Simulation summary

crystal & space group & case & theory & specific surface energy [J/m^2] \\
\hline
CoAl7Si8O28 & P1 & (1-11) surface & DFT (r2SCAN) & 1.09 \\